## Ga₂NAs [P3m1], neutral point defect Vac(Ga) (4-fold site), 36-site supercell, all Δμ = 0 relative to the elemental phases
r²SCAN results
formation energy: 1.11 eV

## Cd₃S₂Se [P3m1], neutral point defect Cd(Se), 24-site supercell, all Δμ = 0 relative to the elemental phases
PBE results
remark: doubtful: it includes the strain energy of another functional's geometry
formation energy: 3.65 eV